Relaxed structures from a DFT study of the aqueous cleavage of the Zr-N bond of Zr(OH)3-NHZr(OH)3 (a cluster model of the oxidised surface of a nitride of Zr) by F⁻; 3 further explicit waters

They can include metastable forms and fragments. Learned potentials proposed many of the starting structures.

A reactant or product on its own (7 H, 1 N, 6 O and 2 Zr atoms, singlet), relaxed in B3LYP-D4 in a continuum of water:
16
pbc="F F F"
O 0.993 -0.315 -2.114
Zr -0.715 0.529 -1.456
O -0.478 2.508 -1.507
O -2.34 -0.04 -2.442
N -0.887 -0.073 0.498
Zr 0.672 -0.642 1.718
O 0.088 -2.122 2.923
O 1.221 0.905 2.876
O 2.082 -1.081 0.391
H 1.067 -0.906 -2.878
H -0.559 3.135 -0.774
H -2.977 0.481 -2.95
H -1.842 -0.201 0.856
H 0.307 -3.063 2.856
H 1.482 1.782 2.559
H 1.887 -0.898 -0.555
